DFT results

GGA-PBEsol run on yttrium niobate in #36 finished: static k value = 36
GAM run on Cs2CdZnF6 (cesium cadmium zinc fluoride) in #225 finished: static k value = 9
GGA-PBEsol run on MgLa2Al in Fm-3m finished: B0 = 44 GPa
revTPSS run on Ba3S2Se in #164, at the lattice parameters of Pb3S2Se finished: theoretical band gap Eg = 1.6 eV
r²SCAN run on CdHg2Zn2Te5 (cadmium mercury zinc telluride) in #160 finished: hole conductivity effective mass (directional harmonic mean) = 0.110 m₀
r²SCAN run on YScSb (yttrium scandium antimonide) in #129 finished: electronic density of states near the Fermi level (within about 0.2 eV) = 0.817 states/eV per atom, ħω_p (directional average) = 2.759 eV, ωp (basal plane) = 3.220 eV, unscreened plasma frequency along c = 1.447 eV, direction-averaged ρλ = 20.84 10⁻¹⁶ Ω m², in-plane ρλ product = 15.53 10⁻¹⁶ Ω m²
optB88-vdW run on RbKBr2F2 in Cmcm finished: E_f = -2.2 eV per atom
HISS run on Sc2SbTe in P4/mmm (remark: doubtful: it includes the strain energy of another functional's geometry) finished: ΔE relative to R-3m = 4.39 meV/atom
GGA-PBEsol run on YScIn2N4 in C2/m, +2.4% biaxial strain in the (001) plane, other dimensions held (remark: without LO-TO splitting) finished: ω_max(Γ) = 550 cm^-1
HSE run on Cs2LiGaF6 (cesium lithium gallium fluoride) in #225 finished: theoretical band gap Eg = 8.4 eV
MN12-L run on AsGeMgP in #24 finished: hole conductivity effective mass (directional harmonic mean) = 0.293 m₀
r²SCAN run on Co2AgAl2 in C2/m finished: theoretical band gap Eg = 0.0 eV
GGA-PBEsol run on CaInGe in C2/m (remark: without LO-TO splitting) finished: ω_max(Γ) = 194 cm^-1
BLYP run on FH3K2Mg in #71 (remark: doubtful: it includes the strain energy of another functional's geometry) finished: E_f = -1.0 eV per atom
PBE0 run on Hg2Zn3S5 (mercury zinc sulfide) in #160, ε_[11-20] = +1%, uniaxial finished: volume per atom = 22 Å3/atom
GGA-PBEsol run on Ba2BiTaO6 in C2/m finished: static k value = 79
PET-OMat-S (machine-learned potential) run on intermetallic Cu5Sn in #12 (remark: without LO-TO splitting) finished: ω_max(Γ) = 222 cm^-1
HSEsol run on FeGaPb in F-43m (remark: not the ground state) finished: electronic density of states near the Fermi level (within about 0.2 eV) = 0.509 states/eV per atom, spin polarization P close to the Fermi level = -37.67 %, maximum local spin moment = 2.849 μB
MS-PBEl run on ScCuIn in F-43m finished: volume per atom = 20 Å3/atom
HSE run on TaWInC (tantalum tungsten indium carbide) in #187 finished: volume per atom = 15 Å3/atom
LDA run on AuAlS2 (gold aluminum sulfide) in #49 (remark: doubtful: it relaxed to a cell whose proportions differ from the given one's by over 8%) finished: me* = 0.27 m₀
HSE run on intermetallic LaAg2Au2In in #44 finished: volume per atom = 21 Å3/atom
GGA-PBEsol run on C3Lu2N6 in #155, +1.5% isotropic strain within the (10-10) plane finished: static k value = 9
LDA run on NiCo3 in Pm-3m finished: net spin moment = 1.4 μB/atom